Calculated properties

| compound | symmetry | case | method | remark | relative energy E_rel vs. the P63mc (form 1) polymorph [meV per atom] |
|---|---|---|---|---|---|
| 2H-ZnS | - | started as wurtzite | DFT (LDA) | doubtful: it includes the strain energy of another functional's geometry | 2.84 |
| 3C-SiC | #216 | - | PET-MAD-S 1.6 (machine-learned potential) | - | -3.00 |